| formula | space group | theory | calculated VBM–CBM gap [eV] |
|---|---|---|---|
| PtCu2Al3 | Cmmm | SCAN+rVV10 | 0.00 |